Computed values

Compound, Symmetry, System, Theory, Remark, Frequency below which phonons contribute 50% of κ_L [THz], Phonon MFP at 50% thermal conductivity accumulation [nm]
wurtzite beryllia, "P6₃mc, #186", "substitutional In impurity at the Be site (In_Be), defect charge -1, conc. 1E20 cm-3, temp. 300 K, relaxation-time approx., w/o free-carrier scattering", HSE06 (partly with r²SCAN force constants) + T-matrix and Boltzmann transport, "the same calculation in r2SCAN missed its lab check on dopants that give free carriers; the defect's scattering is probably a little low; from a small supercell, whose images affect the defect strongly", 9.6, 28
indium gallium zinc oxide (ZnInGaO₄), "R3m, #160", "substitutional Sc impurity at the Zn site (Sc_Zn), single-mode RTA at T = 300 K, ordered approximant, net defect charge +1 e, 1×10²⁶ defects/m³, e-ph scattering omitted", HSE06 (partly with r²SCAN force constants) + T-matrix and Boltzmann transport, "the same calculation in r2SCAN missed its lab check on dopants that give free carriers; the defect's scattering is probably a little low; the real, disordered material conducts heat much less well", 1.8, 180
cubic diamond (carbon), -, "Ti at an interstitial site (Tiᵢ), charge state 0, defect concentration 1×10²⁰ cm⁻³, T = 300 K, within the RTA", HSE06 (partly with r²SCAN force constants) + T-matrix and Boltzmann transport, "the same calculation in r2SCAN missed its lab check; from a small supercell, whose images affect the defect strongly", 3.8, 2800
c-boron nitride, -, "substitutional As impurity at the B site (As_B), defect charge +2, conc. 1E20 cm-3, temp. 300 K, relaxation-time approx., w/o free-carrier scattering", PBEsol (partly with r²SCAN force constants) + T-matrix and Boltzmann transport, "the same calculation in r2SCAN missed its lab check on dopants that give free carriers; the defect's scattering is probably a little low; from a small supercell, whose images affect the defect strongly", 11, 86